First-principles data

| Formula | Space group | System | Functional | Remark | Result |
|---|---|---|---|---|---|
| monoclinic HfO2 | P21/c | lutetium replacing hafnium next to yttrium replacing hafnium (LuHf–YHf), minimum-energy configuration at every charge state | r²SCAN | the pair may not be bound; not checked against measurements | lowest principal value of the elastic dipole (positive if it expands the crystal) (charge -2, Fermi level at the valence band top) 13.0 eV; middle principal value of the elastic dipole (positive if it expands the crystal) (charge -2, Fermi level at the valence band top) 16.6 eV; highest principal value of the elastic dipole (positive if it expands the crystal) (charge -2, Fermi level at the valence band top) 23.0 eV |
| amorphous In-Zn-O with In:Zn = 1:5 | - | O atom (bonded to 1 In and 3 Zn at 1.92 to 2.28 Å), undefected host, quenched structure no. 3 | r2SCAN with semicore states | such values missed their lab check; a learned potential made the glass | quadrupole coupling C_Q of ¹⁷O -2.15 MHz |
| amorphous In-Zn-O with In:Zn = 1:2 | - | In atom (bonded to 5 O; 3.69 Å from the defect) at interstitial H (charge -1; as a hydroxyl; nearest metals In at 2.5 Å, In at 2.6 Å, In at 2.8 Å, In at 2.9 Å and In at 3.3 Å) | HSE06 on r2SCAN geometries | such values missed their lab check, which had only other elements; a learned potential made the glass; metals trap two of the electrons, and in HSE06 such forms are almost never as stable as charge +1; includes a lasting rearrangement of the glass | quadrupole coupling C_Q of ¹¹⁵In -174 MHz |
| glassy InGaZnO4 | - | O atom (bonded to 2 Ga and 1 Zn; 3.84 Å from the defect) at an O vacancy with one H 3.5 Å away (charge -1; as H on metal; the missing O was bonded to 3 In and 1 Ga; the metals nearest to the vacant site are In at 1.6 Å, In at 1.8 Å, In at 2.2 Å, Zn at 3.5 Å and Ga at 3.6 Å) | r²SCAN | such values missed their lab check; a learned potential made the glass; metals trap two of the electrons, and in HSE06 such forms are almost never as stable as charge +1 | quadrupole coupling C_Q of ¹⁷O 6.02 MHz; field-gradient asymmetry η 0.03 |